Simulation summary

r²SCAN+rVV10 gives Sc8Fe2In3Ga3 in I4/mmm (remark: doubtful: the cells may be in different spin or electronic states, so their differences needn't come from the stated change) an energy of mixing from Sc4FeGa3 and Sc4FeIn3 in the P4/mmm structure of 46.66 meV/atom.